Q: What does DFT (r2SCAN) give for rhombohedral ordered Mg0.2Zn0.8O (R-3m, #166) (-1.5% biaxial strain in the (0001) plane, other dimensions held)?
A: The average nearest-neighbor distance is 2.104 Å, the smallest first-neighbour distance of zinc is 2.115 Å and the first-shell Zn bond distance (max.) is 2.125 Å.

Task: estimate the HSE06@PBE result for hexagonal InGa2N3 (P6_3mc, #186) (+3% uniaxial strain along [11-20]).
Answer: calculated bandgap 1.54 eV

Q: What does DFT (LDA) give for tetragonal LaAgGa3 (I-4m2, #119)?
A: The mass per unit volume is 7.873 g/cm³, the average nearest-neighbor distance is 2.652 Å, the lattice constant a is 4.253 Å, the lattice constant c is 10.63 Å and the mean Ag-site bond distance (CN = 4) is 2.567 Å.

Q: What does PET-OMat-S (machine-learned potential) give for FeMn2Sn (Fm-3m)?
A: The formation energy is 0.09 eV per atom.